{"formula": "orthorhombic Sb2Se3", "sg": "Pnma", "case": "interstitial Cu", "xc": "r2SCAN+rVV10", "d_min(Cu–Se), q = +3 [Å]": 2.32, "d_min(Cu–Se), q = +1 [Å]": 2.36, "d_min(Cu–Se), q = -1 [Å]": 2.30}